Calculated properties

CdI2-type nickel dioxide, +0.75% equibiaxial strain in (0001) / LDA / lowest optical phonon at the zone centre (negative if imaginary) 504.6 cm⁻¹
hafnium germanate (Cmmm, #65) / r²SCAN / lowest optical phonon at the zone centre (negative if imaginary) 138.3 cm⁻¹
ZrGeTe (P4/nmm), +2.4% uniaxial strain along [001] / LDA / lowest optical phonon at the zone centre (negative if imaginary) 94.56 cm⁻¹
zircon-type hafnium silicate, sheared by +3% between the [110] and [001] axes / PBEsol / lowest optical phonon at the zone centre (negative if imaginary) 135.0 cm⁻¹ / mean electronic relative permittivity 3.971 / long-wavelength refractive index (mean over directions) 1.993 [experiment: unstrained HfSiO4 (phase not stated): electronic permittivity 3.8]
Al1 C1 Ga1 O1 (P3m1, #156), +3.6% [0001] uniaxial strain / PBEsol / lowest optical phonon at the zone centre (negative if imaginary) 148.6 cm⁻¹
InPb2BiO6 (Fm-3m) / PBE / lowest optical phonon at the zone centre (negative if imaginary) -217.2 cm⁻¹
Ga2 Li1 Ru1 (Fm$\bar{3}$m, #225) / PET-OMat-S (machine-learned potential) / lowest optical phonon at the zone centre (negative if imaginary) 154.4 cm⁻¹
In1 S3 Sb1 (R3m, #160) / PET-OMAD-S+D3(BJ) (machine-learned potential) / lowest optical phonon at the zone centre (negative if imaginary) 59.12 cm⁻¹
B2 F8 Li1 Na1 (Amm2, #38) / PBEsol / lowest optical phonon at the zone centre (negative if imaginary) -91.71 cm⁻¹
Ca1 Na1 (P4/mmm, #123), same cell size and shape as SrCa / SevenNet-0 (machine-learned potential) / lowest optical phonon at the zone centre (negative if imaginary) 65.86 cm⁻¹
Cu3 Na1 O2 (R$\bar{3}$m, #166), P = 5 GPa / PBEsol / lowest optical phonon at the zone centre (negative if imaginary) 60.42 cm⁻¹ / mean electronic relative permittivity 6.252
Al1 Co2 Cu1 (P4/mmm, #123) / PET-OMat-S (machine-learned potential) / lowest optical phonon at the zone centre (negative if imaginary) 198.7 cm⁻¹
rhombohedral antimony (R$\bar{3}$m, #166), P = 2 GPa / PBE / lowest optical phonon at the zone centre (negative if imaginary) 92.91 cm⁻¹
CdHgSSe (P3m1), -1.6% uniaxial strain along [0001] / Stillinger-Weber (force field) / lowest optical phonon at the zone centre (negative if imaginary) 65.03 cm⁻¹
tausonite (strontium titanate), P = 16 GPa / PBEsol / lowest optical phonon at the zone centre (negative if imaginary) 130.3 cm⁻¹ / mean electronic relative permittivity 6.198 / long-wavelength refractive index (mean over directions) 2.490 / birefringence (extraordinary less ordinary index) 0.000 [experiment: SrTiO3 (Pm-3m) at ambient pressure: electronic permittivity 6.1 (from refractive index squared); SrTiO3 (cubic, Pm-3m) at ambient pressure: refractive index 2.409 (at 589 nm, synthetic); SrTiO3 (phase not stated) at ambient pressure: size of the birefringence 0.001 (single crystal, 99% 18O-substituted, ferroelectric, approximate low-temperature maximum, zero field, rotating analyzer)]
Ba2 S1 Se1 (P4/mmm, #123) / rev-vdW-DF2 / lowest optical phonon at the zone centre (negative if imaginary) 56.47 cm⁻¹
2H graphite (carbon), sheared by +1.12% between the [1$\bar{1}$00] and [11$\bar{2}$0] axes / vdW-DF-cx / lowest optical phonon at the zone centre (negative if imaginary) 53.03 cm⁻¹
L12 PtCu$_3$ / PBE / lowest optical phonon at the zone centre (negative if imaginary) 132.9 cm⁻¹
O3-NaScO$_2$ (R$\bar{3}$m, #166) / PET-MAD-S 1.6+D3(BJ) (machine-learned potential) / lowest optical phonon at the zone centre (negative if imaginary) 183.1 cm⁻¹
W2MoO9 (Cmmm) / PET-OMat-S (machine-learned potential) / lowest optical phonon at the zone centre (negative if imaginary) -323.8 cm⁻¹
Mo3 S8 W1 (Imm2, #44) / PET-OMat-S+D3(BJ) (machine-learned potential) / lowest optical phonon at the zone centre (negative if imaginary) 26.24 cm⁻¹
Co3 Ir1 Si4 (R3, #146), (0001)-plane biaxial strain: -3%, cell clamped out of plane / PBE / lowest optical phonon at the zone centre (negative if imaginary) 162.3 cm⁻¹
BST50 (Cm, #8), +4.5% equibiaxial strain in (001) / PBEsol / lowest optical phonon at the zone centre (negative if imaginary) 73.36 cm⁻¹ / mean electronic relative permittivity 5.414 / long-wavelength refractive index (mean over directions) 2.327 [experiment: Ba0.5Sr0.5TiO3 (alloy, Pm-3m): electronic permittivity 5.72 (298 K, square of refractive index, film deposited at 40% OMR, refractive index squared), refractive index 2.45 (film, at 470 nm, 298 K)]
InScO3 (P63/mmc), on the lattice of InGaO3 / PBEsol / lowest optical phonon at the zone centre (negative if imaginary) 68.05 cm⁻¹ / mean electronic relative permittivity 4.524 / long-wavelength refractive index (mean over directions) 2.127 / birefringence (extraordinary less ordinary index) -0.012
hcp iridium (P6$_3$/mmc, #194), (0001)-plane biaxial strain: -3%, cell clamped out of plane / MEAM (force field) / lowest optical phonon at the zone centre (negative if imaginary) 147.7 cm⁻¹
Ni3 P8 Zr4 (P$\bar{4}$m2, #115) / SevenNet-l3i5 (machine-learned potential) / lowest optical phonon at the zone centre (negative if imaginary) -80.70 cm⁻¹
Ge1 Si1 (I$\bar{4}$m2, #119), +3% [110] uniaxial strain / PBEsol / lowest optical phonon at the zone centre (negative if imaginary) 78.04 cm⁻¹
Cd1 Te2 Zn1 (P3m1, #156) / r²SCAN / lowest optical phonon at the zone centre (negative if imaginary) 34.59 cm⁻¹
B5 N6 Sb1 (Amm2, #38) / GFN1-xTB (tight binding) / lowest optical phonon at the zone centre (negative if imaginary) -580.1 cm⁻¹
Pb6 Se5 Te1 (P3m1, #156) / r²SCAN / lowest optical phonon at the zone centre (negative if imaginary) 19.43 cm⁻¹
Hf1 Mo1 O5 (C2/m, #12), -1.6% [100] uniaxial strain / PET-OMat-S (machine-learned potential) / lowest optical phonon at the zone centre (negative if imaginary) 33.73 cm⁻¹
Zn2AsBr (P3m1) / PBE+D3(BJ) / lowest optical phonon at the zone centre (negative if imaginary) 30.20 cm⁻¹